Computed values

Ca1 Ga1 Zn2 in R-3m, No. 166 by TM -> average DOS within approximately ±0.2 eV of the Fermi level 0.428 states/eV per atom
C1 O2 in Pbcn, No. 60 by LDA -> lowest zone-centre optic mode frequency (negative when imaginary) -36.67 cm-1
AlGaS2Se in Cmc21 by r²SCAN+D3(BJ) (remark: doubtful) -> electron band mass 0.42 m_0
C9H7N3OSe in P-1 by r²SCAN+D3(BJ) (remark: doubtful) -> electron band mass 5.11 m_0
Cd2 Hg1 Pb1 Se4 in Ama2, No. 40 by GGA-PBEsol -> hole effective mass (harmonic mean over directions) 0.762 m_0, ΔE relative to the I-42m configuration 0.666 meV/atom
Cd1 Te3 Zn2 in P3m1, No. 156 by GW (G0W0@PBE) -> calculated VBM–CBM gap 1.67 eV
C13H10N4Se5 in C2 by r²SCAN+D3(BJ) -> formation energy from the elements 0.13 eV/atom
ordered MoReS1.5Te2.5 in P3m1, No. 156, at p = 1 GPa by r²SCAN -> average DOS within approximately ±0.4 eV of the Fermi level 0.363 states/eV per atom, spin polarization near the Fermi level 22.61 %, largest single-site spin moment (m_max) 0.716 μ_B
FeCo2Ga in Fm-3m by HSE06 -> θD from elastic constants 400.4 K
BaAg2Ge2 in I4/mmm by GGA-PBEsol -> average DOS within approximately ±0.2 eV of the Fermi level 0.356 states/eV per atom
Ba2 O4 Tc1 in I4/mmm, No. 139 by GGA-PBEsol -> optical reflectivity at a wavelength of 589 nm 9.438 %, optical constant n at 589 nm 1.879, absorption index k at 589 nm 0.100, optical constant n at 193 nm 2.634, absorption index k at 193 nm 1.133
ordered TaW0.8Mo0.2 in P4/mmm, No. 123, under uniaxial strain of +3% in the [110] direction, other dimensions fixed by PET-MAD-S 1.6 (machine-learned potential) -> E_strained − E_unstrained 11.66 meV/atom, uniaxial stress σ (positive in tension) 7.333 GPa
Ge1 Mn2 in P6_3/mmc, No. 194, FM spin arrangement by r²SCAN -> net magnetic moment μ 1.93 μB/atom
Zn2AlNSe2 in Cmc21 by GGA-PBEsol -> lowest zone-centre optic mode frequency (negative when imaginary) 69.59 cm-1
Co4 Cu1 Pt1 in P-6, No. 174 by LDA -> formation energy from the elements 0.04 eV/atom
Cr1 Fe1 Ir2 in Pmmm, No. 47 by SevenNet-0 (machine-learned potential) (remark: doubtful: it relaxed to a cell whose proportions differ from the given one's by over 8%) -> volume per atom 13.2 A^3/atom